{"compound": "fluorinated hexagonal wurtzite (P6_3mc) ZnO(10-10) with 11.9 F/nm²", "system": "ligand transfer F* + AlCl(CH3)2 → Cl* + AlF(CH3)2, which hands Cl to a top Zn atom (originally bonded to 4 F and 1 O; already with 1 Cl in place of as many F), 1.34 nm² surface cell", "method": "r²SCAN+rVV10", "remark": "the surface is metastable, as it has a lower form", "length of the newly formed Cl-Zn bond in the product [angstrom]": 2.31}
{"compound": "Si(100)-(2×1), with one I on each dimer atom", "system": "etch step (*Si)2(*SiI)SiI + I2(g) → (*Si)(*SiI)SiI2 + *SiI (I2 breaking the Si-Si back bond), 1.18 nm² cell", "method": "HSE06-D3(BJ)//r²SCAN+rVV10", "remark": "not checked against measurements; a ligand bridges two atoms, which the equation doesn't show; includes the strain of a crowded layer", "relative energy of the product (separated reactants = 0) [eV]": 1.98}
{"compound": "the aqueous cleavage of the Si-H bond of Si(BH3⁻)(SiH3)(OH)-H (a cluster model of silicon with boron) by OH⁻", "system": "3 further explicit waters, etchant at 1 mol/L, associative path", "method": "ωB97M-V/C-PCM//B3LYP-D4", "remark": "this method missed its lab check; continuum solvation is poor at so high a charge", "ΔG of the product complex vs. separated reactants (25 °C) [kJ mol⁻¹]": -57.0}
{"compound": "an N dangling bond (backed by two Si and one Ga) near the interface of Si3N4 on the polar faces of GaN", "system": "1.1 Å into the amorphous Si3N4 from interface 1, the Ga face, (0001), of GaN against Si3N4", "method": "TASK", "remark": "one site in one model; shallow levels aren't counted", "stable charge state q at E_F = E_V (GaN) [e]": 1, "charge state with the lowest formation energy for E_F at the CBM of GaN [e]": -1}
{"compound": "W/Cl/W sandwich with bcc (110) leads and an Cl coverage of 3.5 atoms/nm²", "system": "lower layer first, close-packed rows parallel", "method": "PBEsol + Landauer transport", "remark": "the same calculation in r2SCAN missed its lab check on sharp joins of pure metals; an idealized interface; a lower structure may exist", "specific resistance [fΩ m²]": 0.814, "mean electron reflection probability [%]": 42.0, "area-normalized Landauer conductance [×10¹⁵ S/m²]": 0.5160}
{"compound": "aqueous conversion of [Hg(NH3)2(H2O)3]²⁺ (trigonal bipyramidal, singlet) to [Hg(NH3)2(H2O)]²⁺ (T-shaped, singlet)", "system": "equation balanced using liquid H2O", "method": "PBE0-D3(BJ)/SMD//B3LYP-D4 with no outer waters", "remark": "not checked against measurements", "ΔG⦵ at 25 °C [kJ mol⁻¹]": -9.5}
{"compound": "low-density amorphous InGaZnO4 (4.75 g/cm³)", "system": "O atom (bonded to 1 In, 1 Ga and 2 Zn; 3.60 Å from the defect) at interstitial H (charge +1; as a hydroxyl; nearest metals In at 2.5 Å, In at 2.6 Å, In at 2.7 Å, Zn at 2.9 Å and Ga at 3.2 Å)", "method": "DFT (r2SCAN)", "remark": "such values missed their lab check; a learned potential made the glass", "NQCC C_Q for ¹⁷O [MHz]": 3.23, "quadrupolar asymmetry": 0.88}
{"compound": "SiBr* dissociation to Br* + Si* over Si-terminated NbSi2(10-12)", "method": "RPBE//rev-vdW-DF2", "remark": "not checked against measurements", "reaction energy relative to isolated adsorbed species, without coadsorbate interactions [eV]": -0.07}
{"compound": "clean Pt(111)", "system": "tetrakis(dimethylamido)molybdenum adsorbed, 1.07 nm² supercell", "method": "optB88-vdW//r²SCAN+rVV10", "remark": "not checked against measurements; its electronic state is in doubt", "molecular adsorption energy, E(surface + molecule) − E(surface) − E(molecule) [eV]": -3.67}
{"compound": "splitting of an adsorbed H2 molecule into 2 H adatoms on I-precovered Rh(111), I coverage 6.0 nm⁻²", "system": "surface cell area 1.01 nm²", "method": "harmonic transition-state theory on rev-vdW-DF2", "remark": "this method missed its lab check on clean surfaces' barriers", "log10 of the forward rate constant in s⁻¹ at 200 °C": 12.8, "log10 of the forward rate constant in s⁻¹ at 300 °C": 12.8, "log10 of the forward rate constant in s⁻¹ at 400 °C": 12.8, "log10 of the reverse rate coefficient in s⁻¹ per surface site at 300 °C, for unit coverages of the reacting species": 10.8, "log10 of the probability of reaction per impinging gas molecule at 300 °C, provided the layer does not block it": 0.0}
{"compound": "(101)-oriented α-cristobalite SiO2 with a single-silanol surface concentration of 4.9 × 10¹⁴ cm⁻²", "system": "C atom (in C2H7AlN; bonded to 3 H and C) of the adsorbed product of the step O-AlEt2* + NH3 → O-AlEt(NH2)* + C2H6 (earlier: AlEt3 monomer binds at O-H and loses Et as C2H6), coverage 0.61 × 10¹⁴ cm⁻²", "method": "r²SCAN ΔSCF on r²SCAN+rVV10 geometries", "remark": "its lab check passed, but had no case like this; the product may have lower forms", "BE(C 1s) relative to E_vac of the surface prior to adsorption (single-line experimental calibration) [eV]": 289.75}
{"compound": "gaseous SeH(NH2)⁻", "system": "doublet, in loosely held pieces, anion of: amidohydridoselenium", "method": "ωB97X-D3(BJ)", "shortest Se–H distance [angstrom]": 1.469, "distance between the selenium and nitrogen atoms [angstrom]": 3.620}
{"compound": "hcp Ti(0001) / Si-terminated fluorite CoSi2(111) junction", "system": "stack order bottom → top, 12:7 coincidence-lattice match, strained by at most 1.1%, twist angle 11° between consecutive crystals' close-packed rows", "method": "LDA + Landauer transport", "remark": "the same calculation in r2SCAN missed its lab check on sharp joins of pure metals; an idealized interface; may not be converged; its magnetic state is unsure", "specific resistance, ↑ spin channel only [fΩ m²]": 5.25, "RA_↓ [fΩ m²]": 5.25}
{"compound": "Ta substituting for one Rh atom at a depth of 4.3 Å in Al/Rh-terminated RhAl(110)", "method": "r²SCAN+rVV10 on rescaled rev-vdW-DF2 geometries", "remark": "the same calculation in rev-vdW-DF2 missed its lab check on pure metals", "substitution energy of Ta for Rh relative to bulk Ta and bulk Rh [eV]": 3.82}
{"compound": "gallium nitride (GaN)", "system": "Ga antisite on the N site, total magnetic moment 2 μB for q = +2 and 3 μB for q = +1", "method": "hybrid DFT (HSE06)", "remark": "the carrier changes its orbital on the way; such barriers missed their lab check, and real ones can be far lower", "classical thermal barrier for electron capture from the 1D configuration-coordinate model, starting charge state +2 [eV]": 0.53, "Marcus activation energy for electron capture by the defect in charge state +2 [eV]": 0.60, "Marcus hole-capture barrier, q = +1 [eV]": 0.09}
{"compound": "bimolecular oxidative-addition reaction between Ru(CH2CHCH2)2(g) and SiH2Cl2(g) producing RuH(CH2CHCH2)2(SiHCl2)(g)", "method": "ωB97X-D3(BJ)", "ΔS_r(T = 298 K, P = 1 bar) [J/(mol K)]": -183.2, "ΔZPE of reaction [kJ mol⁻¹]": 11.9}